DFT results

crystal  case  method  remark  result
rutile cell of 8 TiO₂ formula units with 2 Ti replaced with Ga and 1 O atom removed  most stable candidate in the search, +2% biaxially strained (001) layer with P1 symmetry  DFT (PBEsol)  not checked against measurements  minimum Γ-point optical phonon wavenumber (23-atom cell, without LO/TO splitting) 59 cm^-1; ω_max(Γ) (optical modes, 23-atom cell, no LO-TO splitting) 838 cm^-1
perovskite SrHfO3 with 1 Sc for Hf and 1 F for O in 8 formula units  lowest arrangement found, stress-free, space group P1  DFT (PBEsol)  not checked against measurements  minimum Γ-point optical phonon wavenumber (40-atom cell, without LO/TO splitting) 70 cm^-1; ω_max(Γ) (optical modes, 40-atom cell, no LO-TO splitting) 804 cm^-1
Pb-doped Sr₂TiO₄ (Ruddlesden-Popper phase, 4 Sr replaced per 4 formula units)  lowest-energy arrangement identified, zero stress, space group P21/m  DFT (PBEsol)  not checked against measurements  minimum Γ-point optical phonon wavenumber (28-atom cell, without LO/TO splitting) 58 cm^-1; ω_max(Γ) (optical modes, 28-atom cell, no LO-TO splitting) 791 cm^-1
RP-phase Sr₅Ti₄O₁₃  commensurately strained (001) thin film on SrRuO₃, film space group Cc  DFT (PBEsol)  not checked against measurements; its symmetry isn't settled  minimum Γ-point optical phonon wavenumber (44-atom cell, without LO/TO splitting) 17 cm^-1; ω_max(Γ) (optical modes, 44-atom cell, no LO-TO splitting) 814 cm^-1
rutile TiO2 with 2 Si for Ti in 8 formula units  one quasi-random cell, stress-free, space group Cm  DFT (PBEsol)  not checked against measurements  minimum Γ-point optical phonon wavenumber (24-atom cell, without LO/TO splitting) 18 cm^-1; ω_max(Γ) (optical modes, 24-atom cell, no LO-TO splitting) 832 cm^-1
In/Cl co-substituted rutile TiO₂ (2 Ti-site In and 2 O-site Cl per 8 f.u.)  lowest arrangement found, stress-free, space group Imma  DFT (PBEsol)  not checked against measurements  minimum Γ-point optical phonon wavenumber (24-atom cell, without LO/TO splitting) 43 cm^-1; ω_max(Γ) (optical modes, 24-atom cell, no LO-TO splitting) 756 cm^-1
rutile cell of 16 TiO₂ formula units with 2 Ti replaced with Al and 1 O atom removed  lowest-energy configuration found, (101) film coherently strained to MoO₂, space group P1  DFT (PBEsol)  not checked against measurements; the rutile cell can't hold a distortion that may lower it; for one orientation of the dopants  minimum Γ-point optical phonon wavenumber (47-atom cell, without LO/TO splitting) 49 cm^-1; ω_max(Γ) (optical modes, 47-atom cell, no LO-TO splitting) 853 cm^-1
perovskite-type BaZrO₃  (001) film at +1% biaxial strain, space group Fmmm  DFT (PBEsol)  not checked against measurements; its symmetry isn't settled; a negative frequency is imaginary  minimum Γ-point optical phonon wavenumber (20-atom cell, without LO/TO splitting) -9 cm^-1; ω_max(Γ) (optical modes, 20-atom cell, no LO-TO splitting) 775 cm^-1
Ruddlesden-Popper-type Sr₄Ti₃O₁₀ with 2 La and 2 Al substituting for Sr and Ti, respectively, per 2 formula units  lowest-energy configuration found, zero stress, space group P1  DFT (PBEsol)  not checked against measurements  minimum Γ-point optical phonon wavenumber (34-atom cell, without LO/TO splitting) 39 cm^-1; ω_max(Γ) (optical modes, 34-atom cell, no LO-TO splitting) 840 cm^-1
rutile cell of 8 TiO₂ formula units with 2 Ti replaced with Ga and 1 O atom removed  lowest-energy configuration found, (110) film coherently strained to RuO₂, space group P1  DFT (PBEsol)  not checked against measurements; for one orientation of the dopants  minimum Γ-point optical phonon wavenumber (23-atom cell, without LO/TO splitting) 75 cm^-1; ω_max(Γ) (optical modes, 23-atom cell, no LO-TO splitting) 820 cm^-1
perovskite SrTiO3 with 2 N for O and 1 O vacancy in 8 formula units  lowest arrangement found, stress-free, space group P1  DFT (PBEsol)  not checked against measurements  minimum Γ-point optical phonon wavenumber (39-atom cell, without LO/TO splitting) 37 cm^-1; ω_max(Γ) (optical modes, 39-atom cell, no LO-TO splitting) 999 cm^-1
MgO in the rock-salt structure with Be occupying 4 of the 16 Mg sites in the cell  one SQS realization, (111) film biaxially strained by -2%, symmetry P1  DFT (PBEsol)  not checked against measurements; for one orientation of the dopants  minimum Γ-point optical phonon wavenumber (32-atom cell, without LO/TO splitting) 142 cm^-1; ω_max(Γ) (optical modes, 32-atom cell, no LO-TO splitting) 996 cm^-1
perovskite SrHfO3 with 2 interstitial H and 1 Sr vacancy in 8 formula units  lowest arrangement found, stress-free, space group Pm  DFT (PBEsol)  not checked against measurements  minimum Γ-point optical phonon wavenumber (41-atom cell, without LO/TO splitting) 58 cm^-1; ω_max(Γ) (optical modes, 41-atom cell, no LO-TO splitting) 3577 cm^-1
RP-phase Sr₃Ti₂O₇  fully optimized at 0 GPa, I4/mmm space group  DFT (PBEsol)  not checked against measurements  minimum Γ-point optical phonon wavenumber (24-atom cell, without LO/TO splitting) 51 cm^-1; ω_max(Γ) (optical modes, 24-atom cell, no LO-TO splitting) 814 cm^-1
rutile cell of 24 TiO₂ formula units with 2 Ti replaced with Y and 1 O atom removed  lowest-energy configuration found, zero stress, space group P1  DFT (PBEsol)  not checked against measurements; the rutile cell can't hold a distortion that may lower it  minimum Γ-point optical phonon wavenumber (71-atom cell, without LO/TO splitting) 36 cm^-1; ω_max(Γ) (optical modes, 71-atom cell, no LO-TO splitting) 833 cm^-1
Mg-alloyed CaTiO₃ perovskite with 1 Mg on the Ca sublattice per 8 formula units  stress-free, space group Pm  DFT (PBEsol)  not checked against measurements  minimum Γ-point optical phonon wavenumber (40-atom cell, without LO/TO splitting) 71 cm^-1; ω_max(Γ) (optical modes, 40-atom cell, no LO-TO splitting) 800 cm^-1
rocksalt SrO/BaO (111) superlattice  2 + 1 cation planes per period, cell relaxed to zero stress, P3̄m1  DFT (PBEsol)  not checked against measurements  minimum Γ-point optical phonon wavenumber (24-atom cell, without LO/TO splitting) 65 cm^-1; ω_max(Γ) (optical modes, 24-atom cell, no LO-TO splitting) 423 cm^-1
anatase TiO₂:Ga,Sb (4 Ga and 4 Sb at Ti sites, 8-formula-unit cell)  lowest-energy arrangement identified, zero stress, space group P2/c  DFT (PBEsol)  not checked against measurements  minimum Γ-point optical phonon wavenumber (24-atom cell, without LO/TO splitting) 67 cm^-1; ω_max(Γ) (optical modes, 24-atom cell, no LO-TO splitting) 785 cm^-1
perovskite-type SrTiO₃  P1̄ phase, (111) film, biaxial strain of -2%  DFT (PBEsol)  not checked against measurements  minimum Γ-point optical phonon wavenumber (20-atom cell, without LO/TO splitting) 42 cm^-1; ω_max(Γ) (optical modes, 20-atom cell, no LO-TO splitting) 845 cm^-1
rutile cell of 8 TiO₂ formula units with 1 Ti replaced with Mg and 1 O atom removed  lowest-energy configuration found, (110) film coherently strained to MoO₂, space group P1  DFT (PBEsol)  not checked against measurements; for one orientation of the dopants  minimum Γ-point optical phonon wavenumber (23-atom cell, without LO/TO splitting) 80 cm^-1; ω_max(Γ) (optical modes, 23-atom cell, no LO-TO splitting) 879 cm^-1
rutile cell of 8 TiO₂ formula units with 2 Ti replaced with Al and 1 O atom removed  lowest-energy configuration found, (101) film coherently strained to IrO₂, space group P1  DFT (PBEsol)  not checked against measurements  minimum Γ-point optical phonon wavenumber (23-atom cell, without LO/TO splitting) 91 cm^-1; ω_max(Γ) (optical modes, 23-atom cell, no LO-TO splitting) 851 cm^-1
Nd/F co-substituted anatase TiO₂ with 1 Nd on the Ti sublattice and 1 F on the O sublattice per 8 f.u.  minimum-energy configuration among those examined, no residual stress, sp. gr. Cm  DFT (PBEsol)  not checked against measurements  minimum Γ-point optical phonon wavenumber (24-atom cell, without LO/TO splitting) 27 cm^-1; ω_max(Γ) (optical modes, 24-atom cell, no LO-TO splitting) 814 cm^-1
rutile TiO2  (111) film at -3% biaxial strain, space group Cm  DFT (PBEsol)  not checked against measurements  minimum Γ-point optical phonon wavenumber (24-atom cell, without LO/TO splitting) 52 cm^-1; ω_max(Γ) (optical modes, 24-atom cell, no LO-TO splitting) 849 cm^-1
perovskite BaTiO₃ with 2 Al substituting for Ti and 1 O vacancy per 8 formula units  lowest-energy arrangement identified, zero stress, space group P4mm  DFT (PBEsol)  not checked against measurements  minimum Γ-point optical phonon wavenumber (39-atom cell, without LO/TO splitting) 88 cm^-1; ω_max(Γ) (optical modes, 39-atom cell, no LO-TO splitting) 848 cm^-1